First-principles data

According to harmonic transition-state theory on rev-vdW-DF2, the bond scission of adsorbed CH₃CH₂I that gives CH₃CHI* and H* on molybdenum (110) (remark: this method missed its lab check on barriers; the path may rise further; only an estimate, as no saddle converged; a reactant or product has no intact minimum; further bonds break past the saddle) has a log10(k1/s⁻¹), forward step, T = 200 °C of 8.9, a log10(k1/s⁻¹), forward step, T = 300 °C of 9.3, a log10(k1/s⁻¹), forward step, T = 400 °C of 9.7 and a log10 of the reaction probability per gas-surface collision at 300 °C of 0.0. According to harmonic transition-state theory on r²SCAN+rVV10//rev-vdW-DF2, the bond scission of adsorbed CH₃CHC(O)CHC that gives CH₃CC(O)CHC* and H* on ruthenium (0001) (remark: the same calculation in rev-vdW-DF2 missed its lab check on barriers) has a log10(k1/s⁻¹), forward step, T = 200 °C of 6.4, a log10(k1/s⁻¹), forward step, T = 300 °C of 7.7, a log10(k1/s⁻¹), forward step, T = 400 °C of 8.6 and a log10(k_rev/s⁻¹) at 300 °C, per site at unit coverages of 7.9.